HISS gives the Hᵢ defect in tungstenite (tungsten disulphide) (P6₃/mmc) (net spin 0 μB at charge +1 and 1 μB at charge 0, in a metastable form at charge +1) (remark: one vibration describes it poorly; from an extrapolated curve; such values missed their lab check) a Huang Rhys factor (charge 0, from the geometry of charge +1) of 12.
RPBE//rev-vdW-DF2 predicts that OH(ads) on Mo₃Si(110) with Si termination and a precoverage of 17.7 Si/nm² (1.35 nm² cell) (remark: the same calculation in rev-vdW-DF2 missed its lab check on clean surfaces; the search may have missed a lower arrangement of the layer) has a formation energy (against H2O(g) and H2(g)) of -0.82 eV and a change in adsorption energy from the clean surface (positive if weaker) of -0.29 eV.
rev-vdW-DF2 gives the reaction Ir(EtCp)(cod)* → Ir(cyclo[C(CHCH3)CHCHCHCH])(cod)* + H* on Ir(211) precovered with 1.1 (EtCp) per nm² (1.82 nm² cell, cod: 1,5-cyclooctadiene) (remark: this method missed its lab check on clean surfaces' barriers; the layer rearranges into a higher form than its reference, and a lower one may exist; the search may have missed a lower arrangement of the layer; the clean surface was searched harder than the layer) an energy of the transition state less that on the clean surface, both relative to the gas of 0.68 eV.
r²SCAN molecular dynamics gives the recoil ejection of Cu from the surface of clean Cu(100) surface after addition of 1.0 Cl/nm² (kick along the outward normal to the Cu atom, which has 8 Cu-Cu and 1 Cu-Cl bonds to the surface and lies 1.67 Å below the highest atom, 1.01 nm² cell at 0 K, one trajectory after a recoil of 5.337 eV) a gain in potential energy (at 14.33 fs) of 0.52 eV, a gain in potential energy (at 26.5 fs) of 1.23 eV, a gain in potential energy (at 42.7 fs) of 1.74 eV, a gain in potential energy (at 60.83 fs) of 2.56 eV, a gain in potential energy (at 82.05 fs) of 3.47 eV and a gain in potential energy (at 107.79 fs) of 4.13 eV.